amorphous InGaZnO4 generated with a cooling rate of 3 K/ps, Zn atom (bonded to 4 O; 3.66 Å from the defect) at interstitial H (charge +1; as a hydroxyl; nearest metals Ga at 2.3 Å, Zn at 2.4 Å, Zn at 2.5 Å, Ga at 2.6 Å and Zn at 3.2 Å) / LAK on r2SCAN geometries (remark: such values missed their lab check; a learned potential made the glass) / ⁶⁷Zn quadrupolar coupling constant C_Q -16.9 MHz